First-principles data

Within r²SCAN+rVV10, AlNO$_{4}$ [No. 8] is found to have a volume per atom of 11.4 Å3/atom. La$_{9}$Co$_{2}$Bi$_{9}$ [No. 139] was studied in PBEsol, where its ρ equals 8.38 g cm⁻³, its energy above the convex hull of competing phases equals 108 meV/atom and its DOS at the Fermi level equals 0.42 per eV per atom. ZnBeWMoN$_{4}$ [No. 160] was studied in r2SCAN, where its ρ equals 8.81 g cm⁻³, its energy above the convex hull of competing phases equals 29 meV/atom and its cohesive energy per atom equals 5.42 eV per atom. CoPd$_{5}$Si$_{2}$ [No. 11] was studied in r2SCAN, where its volume per atom equals 14.2 Å3/atom. Within r2SCAN, Ba$_{3}$IrO$_{5}$ [No. 100] is found to have a maximum atomic magnetic moment μ$_{max}$ of 0.29 μB and a μ$_{0M}$ of 0.07 T. Within r2SCAN, Y$_{2}$Th$_{2}$Cr$_{8}$Al$_{5}$GeC$_{6}$ [No. 38] is found to have a ρ of 6.45 g cm⁻³, an energy above the convex hull of competing phases of 32 meV/atom, a cohesive energy per atom of 5.13 eV per atom and a DOS at the Fermi level of 0.27 per eV per atom. Ni3AgAs3 [P21/m] was studied in r²SCAN+rVV10, where its ρ equals 8.27 g cm⁻³, its energy above the convex hull of competing phases equals 37 meV/atom, its cohesive energy per atom equals 4.10 eV per atom and its DOS at the Fermi level equals 0.42 per eV per atom. Within r2SCAN, Be$_{2}$AlPN$_{4}$ [No. 31] is found to have a total magnetic moment per atom of 0.00 μB per atom. BaPrZnSbO$_{6}$ [No. 7] was studied in r2SCAN, where its ρ equals 7.04 g cm⁻³ and its energy above the convex hull of competing phases equals 25 meV/atom. Within r2SCAN, Ca$_{2}$Ni$_{7}$ [No. 166] is found to have a volume per atom of 13.9 Å3/atom. Within r2SCAN, Ni2In-type SrF2 [P63/mmc] is found to have a total magnetic moment per atom of 0.00 μB per atom. Within r²SCAN+rVV10, Ir$_{2}$MoO$_{7}$ [No. 2] is found to have a maximum atomic magnetic moment μ$_{max}$ of 0.21 μB, a μ$_{0M}$ of 0.09 T, a modulus of the electron spin polarization P(E$_{F}$) of 28 % and an energy by which FM order is favored over the best competing order of 13 meV per magnetic atom. ordered In$_{0.5}$Al$_{0.5}$Se [No. 140] was studied in HSE06, where its calculated minimum direct band gap equals 0.28 eV. Within r²SCAN+rVV10, the MoO$_{2}$Cl (40$\bar{1}$) surface [No. 8] is found to have a γ$_{surf}$ of 0.15 J m⁻². Within HSE06, CsCl-type strontia is found to have a calculated minimum direct band gap of 4.39 eV. As measured, SrO (NaCl type, Fm-3m) has a smallest direct gap of 5.79 eV (single crystal, 2 K, direct gap at X point). Within r²SCAN+rVV10, B$_{34}$O$_{9}$S$_{28}$ [No. 146] is found to have a formation energy per atom of -0.90 eV per atom. Within r2SCAN, CaIrO4 [C2/c] is found to have a formation energy per atom of -1.56 eV per atom. the barium titanium sulfide (021) surface [No. 62] was studied in r2SCAN (remark: perhaps lowered by a distortion), where its γ$_{surf}$ equals 0.40 J m⁻². The (100) surface of rock-salt VH [Fm-3m] was studied in r2SCAN, where its electron work function equals 3.99 eV. Within r2SCAN, PaNiAg$_{4}$ [No. 129] is found to have a formation energy per atom of 0.01 eV per atom. Sr2In3N2 [Pmmn] was studied in r2SCAN, where its total magnetic moment per atom equals 0.00 μB per atom. InGa2AlO6 [Pbca] was studied in r2SCAN, where its total magnetic moment per atom equals 0.00 μB per atom. Within r²SCANh, Be$_{4}$Ga$_{2}$Ge$_{3}$SiN$_{10}$ [No. 3] is found to have a volume per atom of 9.4 Å3/atom. Within r²SCAN+rVV10, BiCu$_{4}$O$_{4}$ [No. 2] is found to have a formation energy per atom of -0.75 eV per atom.